- HfTe (space group P$\bar{6}$m2, hexagonal): HSE06 hybrid DFT D(E) averaged from about 0.2 eV below to about 0.2 eV above E$_F$ 0.099 states/eV per atom
- PtHfSe$_3$Te (space group C2/m, monoclinic), freestanding sheet, 1 layer: DFT-LDA D(E) averaged from about 0.2 eV below to about 0.2 eV above E$_F$ 0.259 states/eV per atom
- (110)-oriented Ga$_2$Ta$_3$Zr surface (space group Fmm2, orthorhombic), 8.9 Å film: r2SCAN meta-GGA D(E) averaged from about 0.2 eV below to about 0.2 eV above E$_F$ 0.745 states/eV per atom
- (100)-oriented InCu$_2$Lu$_2$ surface (space group P4/mbm, tetragonal), 3.6 Å film: DFT (PBEsol) D(E) averaged from about 0.2 eV below to about 0.2 eV above E$_F$ 0.897 states/eV per atom
- Hf2Zr2CN (space group Cmmm): r2SCAN meta-GGA D(E) averaged from about 0.2 eV below to about 0.2 eV above E$_F$ 0.479 states/eV per atom
- Ru5Ir4 (space group I4/mmm), (100) surface, 8.0 Å film: DFT-LDA D(E) averaged from about 0.2 eV below to about 0.2 eV above E$_F$ 1.347 states/eV per atom
- (001)-oriented Ni$_2$Co$_2$Ru surface (space group C2/m, monoclinic), 10.6 Å film: DFT (PBEsol) D(E) averaged from about 0.2 eV below to about 0.2 eV above E$_F$ 1.617 states/eV per atom, spin polarisation in the vicinity of the Fermi level -25.60 %, maximum spin magnetic moment on a single atom 1.691 μB
- (010)-oriented WTi$_5$Ge$_2$Si$_2$ surface (space group Cmmm, orthorhombic), 8.7 Å film: r²SCAN+SOC D(E) averaged from about 0.2 eV below to about 0.2 eV above E$_F$ 0.806 states/eV per atom
- (110)-oriented PtMo$_2$Ti$_3$ surface (space group P4/mmm, tetragonal), 6.7 Å film: r²SCAN+SOC D(E) averaged from about 0.2 eV below to about 0.2 eV above E$_F$ 1.155 states/eV per atom
- (100)-oriented Ga$_2$Pd$_7$Sc surface (space group I4/mmm, tetragonal), 8.0 Å film: r²SCAN+SOC D(E) averaged from about 0.2 eV below to about 0.2 eV above E$_F$ 0.338 states/eV per atom
- (100)-oriented Ir$_2$ErSi$_2$ surface (space group I4/mmm, tetragonal), 4.0 Å film: DFT (PBEsol) (remark: doubtful) D(E) averaged from about 0.2 eV below to about 0.2 eV above E$_F$ 1.831 states/eV per atom
- GaNiSc$_2$ (space group P4/mmm, tetragonal): DFT-LDA D(E) averaged from about 0.2 eV below to about 0.2 eV above E$_F$ 0.624 states/eV per atom, Fermi velocity averaged over the Fermi surface 3.651 10⁵ m/s
- (100)-oriented In$_2$La$_4$O surface (space group I4/mmm, tetragonal), 12.2 Å film: HSE06 hybrid DFT D(E) averaged from about 0.2 eV below to about 0.2 eV above E$_F$ 0.636 states/eV per atom
- (11$\bar{2}$0)-oriented Ga$_3$ZnCo$_4$ surface (space group R$\bar{3}$m, rhombohedral), 10.0 Å film: HISS (remark: doubtful: the cells may be in different spin or electronic states, so their differences needn't come from the stated change) D(E) averaged from about 0.2 eV below to about 0.2 eV above E$_F$ 0.283 states/eV per atom
- Ni$_3$Mn (space group I4/mmm, tetragonal): DFT-LDA (remark: not the ground state) D(E) averaged from about 0.2 eV below to about 0.2 eV above E$_F$ 1.723 states/eV per atom, Fermi velocity averaged over the Fermi surface 1.667 10⁵ m/s, spin polarisation in the vicinity of the Fermi level 38.55 %, maximum spin magnetic moment on a single atom 2.399 μB [experiment: Ni3Mn (Pm-3m): ordered moment 3.2 μB (for Mn, ordered alloy)]
- Mg4LaIr2 (space group P42/mnm), (100) surface, 12.6 Å film: DFT (PBEsol) D(E) averaged from about 0.2 eV below to about 0.2 eV above E$_F$ 0.471 states/eV per atom